Computed values

## copper dialuminide (CuAl2) [I4/mcm], random substitution of aluminum by argon, 6.2 defects per 100 lattice sites, i.e. 9% of the Al sublattice
GGA-PBEsol results
remark: the lattice partly rebuilt itself on relaxing; a cell changed shape, which a film might not allow; not fully relaxed
typical d_NN(Ar–Ar): 3.03 Å
typical interatomic distance from argon to the closest copper atom: 2.86 Å
typical interatomic distance from argon to the closest aluminum atom: 2.91 Å
typical d_NN(Cu–Cu): 2.45 Å
typical interatomic distance from copper to the closest aluminum atom: 2.47 Å
typical d_NN(Al–Al): 2.71 Å